First-principles data

| Formula | Case | Theory | Remark | Result |
|---|---|---|---|---|
| water-solvated [VOCl(OH)(H2O)2] complex | trigonal bipyramidal, doublet | ωB97M-V/SMD//B3LYP-D4 with 12 explicit outer waters | - | total IAO charge of the explicit outer hydration shell 0.18 e |
| gas-phase dissociative electron attachment e⁻ + APTES → CH3CH2OSi(CH2CH2)(OCH2CH3)2⁻ (rearranged) + CH2NH2 | parent molecule: (3-aminopropyl)triethoxysilane | ωB97M-V//ωB97X-D3(BJ) | not checked against measurements | thermochemical threshold Eth(0 K) 2.72 eV |